formula, space group, theory, formation enthalpy [eV/atom]
TaV2C2P, P63/mmc, r²SCAN, -0.72